PBEsol gives ZrHfC2 (space group P-6m2) an elastic constant C33 of 351.8 GPa, an elastic constant C44 of 192.0 GPa, a Hill-averaged Poisson ratio of 0.243, a longitudinal sound velocity vl (polycrystalline) of 6.732 km/s, a polycrystalline transverse sound velocity of 3.921 km/s and a ΘD (elastic) of 558.8 K.

PBEsol gives Be₃HgS₄ (space group P-43m, cubic) a harmonic average of the effective mass of holes over crystal directions of 0.541 m_e, a G_VRH of 39.88 GPa, a polycrystalline Young's modulus (Hill) of 103.6 GPa, a highest zone-center phonon frequency of the computed cell of 554.8 cm^-1, an excess enthalpy over a mechanical mixture of F-43m HgS and F-43m BeS of 99.54 meV atom⁻¹ and a Hill-averaged Poisson ratio of 0.299.